Computed values

According to r²SCAN ΔSCF on r²SCAN+rVV10 geometries, a surface Zr atom (bonded to 6 O, and to C of the adsorbate; 0.9 Å below the adsorbate-free surface's top heavy atom) beside intact adsorbed ZnEt2 on bare m-ZrO$_2$($\bar{1}$11) surface (areal coverage of 0.75 per square nanometer) (remark: its lab check passed, but had no case like this; its calibration, in a metal, may not carry over; less sure for a transition metal in a compound) has a BE(Zr 3d5/2) relative to E$_{vac}$ of the surface prior to adsorption (single-line experimental calibration) of 186.70 eV.